r²SCAN gives Zr3ZnN in Cmcm a density of 6.85 g/cm³, an E_hull (compound itself excluded from the hull) of -55 meV atom⁻¹, an energy of cohesion of 5.68 eV/atom and a Fermi-level density of states of 0.67 per eV per atom. r²SCAN gives MgGe2O5 in Pbam a density of 5.15 g/cm³, an E_hull (compound itself excluded from the hull) of 63 meV atom⁻¹ and an energy of cohesion of 5.05 eV/atom. r²SCAN predicts that HfZr2Co9 in R-3m has a density of 9.30 g/cm³, an E_hull (compound itself excluded from the hull) of 65 meV atom⁻¹, an energy of cohesion of 5.19 eV/atom and a Fermi-level density of states of 1.04 per eV per atom. r2SCAN+rVV10 gives LiSb4Se7 in P-3m1 a density of 5.70 g/cm³, an E_hull (compound itself excluded from the hull) of 26 meV atom⁻¹, an energy of cohesion of 3.04 eV/atom and a Fermi-level density of states of 0.30 per eV per atom. r²SCAN predicts that Zr21S8 in I4/m has a density of 6.28 g/cm³, an E_hull (compound itself excluded from the hull) of 12 meV atom⁻¹, an energy of cohesion of 5.94 eV/atom and a Fermi-level density of states of 0.71 per eV per atom. r2SCAN+U predicts that Cd2Pt3O8 in C2/m has a density of 9.34 g/cm³ and an E_hull (compound itself excluded from the hull) of 27 meV atom⁻¹. r2SCAN+rVV10 predicts that Ti2NbO6 in P-31m has a density of 4.96 g/cm³, an E_hull (compound itself excluded from the hull) of 43 meV atom⁻¹, an energy of cohesion of 6.90 eV/atom and a Fermi-level density of states of 0.52 per eV per atom. r²SCAN predicts that Fe3Ni12Zn in Im-3m has a density of 8.94 g/cm³, an E_hull (compound itself excluded from the hull) of -2 meV atom⁻¹, an energy of cohesion of 4.59 eV/atom and a Fermi-level density of states of 0.47 per eV per atom. r2SCAN+rVV10 predicts that Y4As3S in I4/mmm has a density of 5.39 g/cm³, an E_hull (compound itself excluded from the hull) of 0 meV atom⁻¹, an energy of cohesion of 5.70 eV/atom and a Fermi-level density of states of 0.20 per eV per atom. In experiments on MnAl (τ (L1_0), P4/mmm), the density is 5.2 g/cm³. r²SCAN gives tau-MnAl in P4/mmm a density of 4.90 g/cm³, an E_hull (compound itself excluded from the hull) of -66 meV atom⁻¹, an energy of cohesion of 3.73 eV/atom and a Fermi-level density of states of 0.36 per eV per atom. r²SCAN predicts that HfTi5C4 in C2/m has a density of 6.09 g/cm³, an E_hull (compound itself excluded from the hull) of 94 meV atom⁻¹, an energy of cohesion of 6.84 eV/atom and a Fermi-level density of states of 0.58 per eV per atom. r²SCAN predicts that langasite-type La3Ga5SnO14 has a density of 6.00 g/cm³, an E_hull (compound itself excluded from the hull) of -3 meV atom⁻¹ and an energy of cohesion of 5.65 eV/atom. Measurements on BaMnO3 (β, hexagonal, P63/mmc) find a density of 6.11 g/cm³ (X-ray density). r2SCAN+U predicts that 9R-BaMnO3 has a density of 6.15 g/cm³ and an E_hull (compound itself excluded from the hull) of -27 meV atom⁻¹. r²SCAN gives Nb3NiSi3 in C2/m a density of 6.89 g/cm³, an E_hull (compound itself excluded from the hull) of 41 meV atom⁻¹, an energy of cohesion of 6.10 eV/atom and a Fermi-level density of states of 0.49 per eV per atom. r2SCAN+rVV10 gives cubic Na3SbSe4 a density of 4.11 g/cm³, an E_hull (compound itself excluded from the hull) of -3 meV atom⁻¹ and an energy of cohesion of 3.00 eV/atom. r²SCAN gives MgZn7O8 in Cm a density of 5.36 g/cm³, an E_hull (compound itself excluded from the hull) of 12 meV atom⁻¹ and an energy of cohesion of 3.96 eV/atom. r2SCAN+rVV10 gives Ba2Mn2Sb2O in P63/mmc a density of 5.64 g/cm³, an E_hull (compound itself excluded from the hull) of -37 meV atom⁻¹ and an energy of cohesion of 4.23 eV/atom. r2SCAN+U predicts that CuFeO3 in Pnma has a density of 4.88 g/cm³ and an E_hull (compound itself excluded from the hull) of 175 meV atom⁻¹. r²SCAN gives CdBeTe2 in I-42d a density of 5.55 g/cm³, an E_hull (compound itself excluded from the hull) of 23 meV atom⁻¹ and an energy of cohesion of 2.85 eV/atom. r²SCAN gives Mg2IrIn in F-43m a density of 8.48 g/cm³, an energy of cohesion of 3.52 eV/atom and a Fermi-level density of states of 0.379 per eV per atom. r²SCAN gives Li4Ca2MgGe2N6 in C2/m a density of 3.56 g/cm³, an E_hull (compound itself excluded from the hull) of -13 meV atom⁻¹ and an energy of cohesion of 4.03 eV/atom. r²SCAN predicts that Sm3Mg4Ga4 in Immm has a density of 5.57 g/cm³, an E_hull (compound itself excluded from the hull) of 12 meV atom⁻¹ and a Fermi-level density of states of 0.28 per eV per atom. r²SCAN predicts that Zr2GeSi3 in C2221 has a density of 5.54 g/cm³, an E_hull (compound itself excluded from the hull) of 135 meV atom⁻¹, an energy of cohesion of 5.40 eV/atom and a Fermi-level density of states of 0.32 per eV per atom. PBEsol predicts that inverse perovskite Er3InN has a density of 10.13 g/cm³, an E_hull (compound itself excluded from the hull) of -114 meV atom⁻¹ and a Fermi-level density of states of 0.36 per eV per atom.